First-principles data

* tetragonal CuAl<sub>2</sub> [I4/mcm], random substitution of aluminum by sulfur, 11.9 defects per 100 lattice sites, i.e. 18% of the Al sublattice: DFT-PBEsol (remark: the lattice partly rebuilt itself on relaxing) typical spacing from one sulfur atom to the closest other sulfur atom 3.30 Å, typical d<sub>NN</sub>(S→Cu) 2.38 Å, typical d<sub>NN</sub>(S→Al) 2.38 Å, typical spacing from one copper atom to the closest other copper atom 2.45 Å, typical d<sub>NN</sub>(Cu→Al) 2.48 Å, typical spacing from one aluminum atom to the closest other aluminum atom 2.73 Å